Calculated properties

Within DFT-PBEsol, a (110)-oriented surface of WPtNi intermetallic (space group I4mm) (film thickness 5.8 Å) is found to have a density of states within about 0.2 eV of the Fermi level of 0.980 states/eV per atom. Within BEEF-vdW, tantalum tungsten molybdenum silicide (Ta$_{2}$W$_{2}$MoSi$_{10}$) (space group Fmm2) is found to have a density of states within about 0.4 eV of the Fermi level of 0.221 states/eV per atom. A freestanding sheet of zirconium platinum sulfide (ZrPt$_{2}$S$_{6}$) (space group C2/m) (2L) was studied in rVV10 (remark: doubtful: the cells may differ in a second way, such as a distortion that only some of them made, so their differences needn't come from the stated change), where its ionization energy equals 6.1 eV. Within r2SCAN+D3(BJ)-ATM, a V$_{\mathrm{Ag}}$ (q = 0) center (4-fold site) in silver indium fluoride (Ag$_{5}$InF$_{8}$) (space group I$\bar{4}$) (28 atoms per supercell, pure elements as reference) (remark: doubtful: it includes the strain energy of another functional's geometry) is found to have a formation energy of 1.2 eV. A slab cut parallel to the (110) plane of Ba$_{4}$Mg$_{5}$Y intermetallic (ca. 12 Å thick, in the ordered crystal's own setting) was studied in hybrid DFT (HSE06), where its calculated band gap equals 0.0 eV. Within hybrid DFT (HSE06), an Au$_{\mathrm{Ag}}$ center (10-fold site) in strontium silver oxide (SrAgO$_{2}$) (space group C2/m) (sublattice concentration 1/6) is found to have a calculated widest gap near the Fermi level of 1.512 eV and a calculated gap between filled and empty levels of 1.512 eV. Within MS-B86bl, a neutral Pt-on-Hf antisite in Hf2PtSi2 (space group P4/mbm) (40-atom cell) is found to have a density of states within about 0.4 eV of the Fermi level of 0.363 states/eV per atom. A Ga$_{\mathrm{W}}$ center in tetragonal tungstic oxide (space group P4/nmm) (sublattice concentration 1/8) was studied in DFT (r2SCAN), where its lattice constant a equals 5.368 Å, its lattice constant c equals 3.871 Å, its mean distance from the doped site to its 6 nearest neighbours equals 1.943 Å and its change in volume per atom equals -0.484 %.